Calculations on Li_i migration in monoclinic hafnia (path: the lowest for long-range travel within one plane, charge +1) with r²SCAN (remark: not checked against measurements) yield a lowest principal value of the migration dipole tensor, P_saddle − ⟨P_ground⟩ with the ground state averaged over its orientations (positive when it dilates the lattice) of -5.3 eV, a second-largest eigenvalue of the migration dipole tensor P_sad − ⟨P_gs⟩, ground state averaged over its orientations, positive sign for dilation of 7.7 eV and a highest principal value of the activation elastic dipole tensor (saddle point minus orientation-averaged ground state, positive for expansion) of 10.2 eV.
Calculations on an isolated neutral K–Pb atom pair (lowest-energy spin-unrestricted solution found) with scalar-relativistic r2SCAN yield an expectation value of the total spin-squared operator S² at r = 0.3 Å of 0.75, an expectation value of the total spin-squared operator S² at r = 0.35 Å of 0.76, an expectation value of the total spin-squared operator S² at r = 0.4 Å of 0.76, an expectation value of the total spin-squared operator S² at r = 0.45 Å of 0.76, an expectation value of the total spin-squared operator S² at r = 0.5 Å of 3.76 and an expectation value of the total spin-squared operator S² at r = 0.6 Å of 8.76.
Calculations on the reaction NH3(g) → NH2* + H* (dissociative adsorption) at the two atoms of one dimer (bare Si and bare Si) on otherwise H-terminated Si(001)-(2×1) (surface supercell of 2.36 nm²) with transition-state theory on RPBE//r2SCAN+rVV10 (remark: r2SCAN+rVV10 missed its lab check on barriers) yield a lg(k/s⁻¹), adsorbed state → TS, at 1000 °C of 10.4.
With r²SCAN, we obtain for oxygen vacancy with 2 incorporated hydrogen atoms near the interface of amorphous SiO2 on amorphous InGaZnO4 (a-SiO2 side of interface 1, d = 0.3 Å) (remark: one site in one model; one charge is only metastable; the same calculation in HSE06 missed its lab check) a +2/+1 CTL referenced to the VBM of amorphous InGaZnO4 of 4.78 eV and a +2/0 CTL referenced to the VBM of amorphous InGaZnO4 of 2.45 eV.